Compound & Symmetry & Case & Method & Remark & Result \\
\hline
MgAgF4 & P21/c & neutral Mg-on-Ag antisite, 24-atom cell & DFT-PBEsol & - & mean radial displacement of the defect's first coordination shell (positive outward) -0.078 Å; largest displacement of a host atom 0.342 Å \\
MoRu2Si & P4/mmm & - & DFT-PBEsol & - & elastic constant C13 232.1 GPa; elastic constant C33 421.1 GPa; elastic constant C44 163.4 GPa; Poisson's ratio (Hill) 0.287; vL (polycrystal) 6.961 km/s; transverse elastic wave velocity in the polycrystal 3.804 km/s \\
AlCuIrZr & #216 & neutral V_Ir center, 32-atom host supercell & BEEF-vdW & - & density of states within about 0.4 eV of the Fermi energy 0.596 states/eV per atom \\
AuPd & - & thin (100)-oriented layer, ~9 Å thick ({0001} of the parent hexagonal lattice) & DFT-HSE06 & - & density of states within about 0.2 eV of the Fermi energy 0.435 states/eV per atom \\
Ni3Rh2 & - & thin (0001)-oriented layer, film thickness ~10 Å, {111}-oriented with respect to the parent cubic axes, Cu in place of the outermost Ni & DFT (LDA) & - & magnetization M 0.27 μB/atom \\
Pt4S3Se3Te2 & #1 & Bi_Te center (site 1 of 2), 1 in every 4 substituted & r²SCAN+D3(BJ) & - & a-axis lattice constant 3.713 Å; unit-cell edge length b 6.504 Å; c-axis length 10.97 Å; avg. dopant–NN distance (3 neighbors) 2.757 Å; relative change in volume per atom -0.881 % \\
thallium(I) oxide & #166 & 2D form, 4 ML & r²SCAN+rVV10 & - & VBM depth below vacuum 4.88 eV \\
PtIr5 & #65 & (010) surface plane, 11.6 Å thin film & DFT-r2SCAN & - & vacuum work function 5.63 eV \\
Ga2InBAs4 & #8 & (010) surface plane, 3.9 Å thin film & HSE03 & - & electron affinity (EA) 3.73 eV \\
Cr5Sc & #12 & - & MS-PBEl & doubtful: it includes the strain energy of another functional's geometry & formation enthalpy 0.42 eV/atom \\
LaScGeO5 & C2/c & Ba substituting for La, 1 in 4 & AM05 & - & total magnetization of the cell 0.998 μ_B; highest spin magnetic moment among all atomic sites 0.578 μ_B \\
PtRhMo & #107 & (110) surface plane, 5.8 Å thin film & DFT-HSE06 & - & density of states within about 0.2 eV of the Fermi energy 0.825 states/eV per atom \\
CaBa8 & #139 & - & r²SCAN+rVV10 & - & formation enthalpy 0.04 eV/atom \\
Zn3Sr & #12 & - & DFT-HSE06 & - & density of states within about 0.4 eV of the Fermi energy 0.422 states/eV per atom \\
PtTaSe2Te2 & #164 & Bi_Se center, 1 in every 8 substituted & r²SCAN+rVV10 & - & substitutional energy 0.60 eV \\
BaIr4Si4 & I4/m & (001) surface, 4.1 Å film & DFT-HSE06 & doubtful: it includes the strain energy of another functional's geometry & surface energy σ 1.63 J m⁻² \\